| compound | symmetry | system | method | result | measured |
|---|---|---|---|---|---|
| SiO2 | P6222 | - | DFT-HSE06 | theoretical bandgap energy 7.37 eV | SiO2 (amorphous): band gap = 8.9 eV (approximate) |
| Cs4HfZrI12 | R-3m | - | PET-OMat-S (machine-learned potential) | ΔHf -1.41 eV per atom | - |
| Zr3Cl4F2 | - | nanosheet | PW91 | directionally averaged hole effective mass (harmonic mean) 0.518 m0 | - |
| C (carbon) | - | nanosheet, isotropic in-plane strain of -1% | DFT-PBE | theoretical bandgap energy 0.00 eV | - |